DFT results

monoclinic Hf0.5Zr0.5O2, space group P21/c, doped with strontium (3.12% of cation sites) and containing 1.56% compensating oxygen vacancies, lattice-matched to the polar phase's (001) plane under -3% biaxial strain, own minimum-energy orientation, cation disorder from a single Zr16Hf15SrO63 SQS
functional: DFT (PBEsol)
remark: not checked against measurements
smallest pseudocubic lattice constant: 4.889 Å
b_pc (a_pc ≤ b_pc ≤ c_pc): 5.095 Å
longest pseudocubic axis: 5.414 Å